DFT results

We ran r²SCAN on Pt2FeAl (P4/mmm) and found that its maximum local spin magnetic moment μ_spin within a sphere is 3.31 μ_B.